the reaction Rh(cod)(Cp)* → Rh(Cp)* + cod* on Rh(111) precovered with 5.7 NH per nm² (1.57 nm² cell, cod: 1,5-cyclooctadiene) was studied in rev-vdW-DF2 (remark: DFT didn't follow the whole path), where its Rh-C distance in the transition state (breaking bond) equals 2.41 Å, its magnitude of the transition state's imaginary frequency (rigid slab) equals 42 cm-1, its net Bader charge on the adsorbate in the transition state equals 0.39 e and its zero-point correction to the forward barrier equals -0.05 eV.